Calculated properties

r²SCAN run on La3Ni3Bi4 (I-43d) finished: number of 6s electrons per bismuth atom in filled states = 1.7, barycentre of the filled part of the Bi 6s band referenced to the Fermi energy = -10.72 eV, number of 6p electrons per bismuth atom in filled states = 3.5, barycentre of the filled part of the Bi 6p band referenced to the Fermi energy = -2.44 eV